1. tetragonal Ag2BeGeSe4 in I-4: HSE p-type Fermi surface complexity factor calculated with the HSE06 hybrid functional 1.2, HSE06 hole effective mass along the lightest direction 0.43 m_0, largest principal hole effective mass (HSE06) 0.73 m_0, minimum same-k energy spacing between the topmost valence band and the next near the valence band maximum in HSE06 0.20 eV, assured valence-band Fermi surface complexity factor N_v*K* from HSE06 1.2, assured hole DOS mass m_dh calculated with the HSE06 hybrid functional 0.67 m_0
2. tetragonal magnesium zinc beryllium telluride (Mg2ZnBeTe4) in I-42m: HSE p-type Fermi surface complexity factor calculated with the HSE06 hybrid functional 0.9, HSE06 hole effective mass along the lightest direction 0.60 m_0, largest principal hole effective mass (HSE06) 0.80 m_0, minimum same-k energy spacing between the topmost valence band and the next near the valence band maximum in HSE06 0.06 eV, assured valence-band Fermi surface complexity factor N_v*K* from HSE06 0.9, assured hole DOS mass m_dh calculated with the HSE06 hybrid functional 0.59 m_0
3. CdZnBe2Te4 in P21: HSE p-type Fermi surface complexity factor calculated with the HSE06 hybrid functional 0.9, HSE06 hole effective mass along the lightest direction 0.33 m_0, largest principal hole effective mass (HSE06) 0.97 m_0, minimum same-k energy spacing between the topmost valence band and the next near the valence band maximum in HSE06 0.08 eV, assured valence-band Fermi surface complexity factor N_v*K* from HSE06 0.9, assured hole DOS mass m_dh calculated with the HSE06 hybrid functional 0.43 m_0
4. CdBeSe2 in P41212: HSE p-type Fermi surface complexity factor calculated with the HSE06 hybrid functional 1.0, HSE06 hole effective mass along the lightest direction 0.86 m_0, largest principal hole effective mass (HSE06) 1.29 m_0, minimum same-k energy spacing between the topmost valence band and the next near the valence band maximum in HSE06 0.06 eV, assured valence-band Fermi surface complexity factor N_v*K* from HSE06 1.0, assured hole DOS mass m_dh calculated with the HSE06 hybrid functional 0.94 m_0
5. monoclinic beryllium zirconium nitride (Be4ZrN4) in C2/c: HSE p-type Fermi surface complexity factor calculated with the HSE06 hybrid functional 1.4, HSE06 hole effective mass along the lightest direction 0.33 m_0, largest principal hole effective mass (HSE06) 2.26 m_0, minimum same-k energy spacing between the topmost valence band and the next near the valence band maximum in HSE06 0.27 eV, assured valence-band Fermi surface complexity factor N_v*K* from HSE06 1.4, assured hole DOS mass m_dh calculated with the HSE06 hybrid functional 0.87 m_0
6. orthorhombic cadmium beryllium telluride (CdBeTe2) in Pca2_1: HSE p-type Fermi surface complexity factor calculated with the HSE06 hybrid functional 1.0, HSE06 hole effective mass along the lightest direction 0.40 m_0, largest principal hole effective mass (HSE06) 0.77 m_0, minimum same-k energy spacing between the topmost valence band and the next near the valence band maximum in HSE06 0.02 eV, assured valence-band Fermi surface complexity factor N_v*K* from HSE06 1.0, assured hole DOS mass m_dh calculated with the HSE06 hybrid functional 0.54 m_0
7. Ag2Ga2Te3Se in C2: HSE p-type Fermi surface complexity factor calculated with the HSE06 hybrid functional 0.9, HSE06 hole effective mass along the lightest direction 0.25 m_0, largest principal hole effective mass (HSE06) 0.59 m_0, minimum same-k energy spacing between the topmost valence band and the next near the valence band maximum in HSE06 0.12 eV, assured valence-band Fermi surface complexity factor N_v*K* from HSE06 0.9, assured hole DOS mass m_dh calculated with the HSE06 hybrid functional 0.35 m_0
8. rhombohedral thallium iridium sulfide (TlIrS2) in R-3m: HSE p-type Fermi surface complexity factor calculated with the HSE06 hybrid functional 6.3, HSE06 hole effective mass along the lightest direction 0.49 m_0, largest principal hole effective mass (HSE06) 0.78 m_0, minimum same-k energy spacing between the topmost valence band and the next near the valence band maximum in HSE06 1.01 eV, assured valence-band Fermi surface complexity factor N_v*K* from HSE06 6.3, assured hole DOS mass m_dh calculated with the HSE06 hybrid functional 1.92 m_0
9. TlSe-type TlInS2 in I4/mcm: HSE p-type Fermi surface complexity factor calculated with the HSE06 hybrid functional 1.4, HSE06 hole effective mass along the lightest direction 0.46 m_0, largest principal hole effective mass (HSE06) 2.36 m_0, minimum same-k energy spacing between the topmost valence band and the next near the valence band maximum in HSE06 1.01 eV, assured valence-band Fermi surface complexity factor N_v*K* from HSE06 1.4, assured hole DOS mass m_dh calculated with the HSE06 hybrid functional 0.79 m_0
10. rhombohedral silver tin bromide (AgSnBr3) in R3c: HSE p-type Fermi surface complexity factor calculated with the HSE06 hybrid functional 1.1, HSE06 hole effective mass along the lightest direction 1.09 m_0, largest principal hole effective mass (HSE06) 1.22 m_0, minimum same-k energy spacing between the topmost valence band and the next near the valence band maximum in HSE06 0.27 eV, assured valence-band Fermi surface complexity factor N_v*K* from HSE06 1.1, assured hole DOS mass m_dh calculated with the HSE06 hybrid functional 1.24 m_0
11. Cd2BeTe3 in Cc: HSE p-type Fermi surface complexity factor calculated with the HSE06 hybrid functional 1.2, HSE06 hole effective mass along the lightest direction 0.45 m_0, largest principal hole effective mass (HSE06) 0.60 m_0, minimum same-k energy spacing between the topmost valence band and the next near the valence band maximum in HSE06 0.04 eV, assured valence-band Fermi surface complexity factor N_v*K* from HSE06 1.2, assured hole DOS mass m_dh calculated with the HSE06 hybrid functional 0.58 m_0
12. chalcopyrite copper aluminum disulfide: HSE p-type Fermi surface complexity factor calculated with the HSE06 hybrid functional 0.9, HSE06 hole effective mass along the lightest direction 1.06 m_0, largest principal hole effective mass (HSE06) 1.61 m_0, minimum same-k energy spacing between the topmost valence band and the next near the valence band maximum in HSE06 0.15 eV, assured valence-band Fermi surface complexity factor N_v*K* from HSE06 0.9, assured hole DOS mass m_dh calculated with the HSE06 hybrid functional 1.31 m_0
13. monoclinic cadmium aluminum telluride (CdAl2Te4) in Pc: HSE p-type Fermi surface complexity factor calculated with the HSE06 hybrid functional 0.9, HSE06 hole effective mass along the lightest direction 0.47 m_0, largest principal hole effective mass (HSE06) 1.06 m_0, minimum same-k energy spacing between the topmost valence band and the next near the valence band maximum in HSE06 0.04 eV, assured valence-band Fermi surface complexity factor N_v*K* from HSE06 0.9, assured hole DOS mass m_dh calculated with the HSE06 hybrid functional 0.69 m_0
14. CdBe3Te4 in I-42m: HSE p-type Fermi surface complexity factor calculated with the HSE06 hybrid functional 0.8, HSE06 hole effective mass along the lightest direction 0.37 m_0, largest principal hole effective mass (HSE06) 0.49 m_0, minimum same-k energy spacing between the topmost valence band and the next near the valence band maximum in HSE06 0.10 eV, assured valence-band Fermi surface complexity factor N_v*K* from HSE06 0.8, assured hole DOS mass m_dh calculated with the HSE06 hybrid functional 0.34 m_0
15. MgHg4S5 in I-4m2: HSE p-type Fermi surface complexity factor calculated with the HSE06 hybrid functional 1.2, HSE06 hole effective mass along the lightest direction 0.93 m_0, largest principal hole effective mass (HSE06) 2.16 m_0, minimum same-k energy spacing between the topmost valence band and the next near the valence band maximum in HSE06 0.02 eV, assured valence-band Fermi surface complexity factor N_v*K* from HSE06 1.2, assured hole DOS mass m_dh calculated with the HSE06 hybrid functional 1.32 m_0
16. MgZnBe2Te4 in I-4: HSE p-type Fermi surface complexity factor calculated with the HSE06 hybrid functional 1.8, HSE06 hole effective mass along the lightest direction 0.50 m_0, largest principal hole effective mass (HSE06) 0.51 m_0, minimum same-k energy spacing between the topmost valence band and the next near the valence band maximum in HSE06 0.01 eV, assured valence-band Fermi surface complexity factor N_v*K* from HSE06 1.8, assured hole DOS mass m_dh calculated with the HSE06 hybrid functional 0.74 m_0